a-InGaZnO4, O atom (bonded to 1 In, 2 Ga and 1 Zn; to 2 Ga and 1 Zn without the defect; 3.39 Å from the defect) at interstitial H (charge +1; as a hydroxyl; nearest metals Ga at 2.3 Å, Ga at 2.4 Å, Zn at 2.6 Å, Zn at 2.6 Å and Ga at 2.9 Å)
functional: LAK on r2SCAN geometries
remark: such values missed their lab check; a learned potential made the glass
C_Q(¹⁷O): 2.68 MHz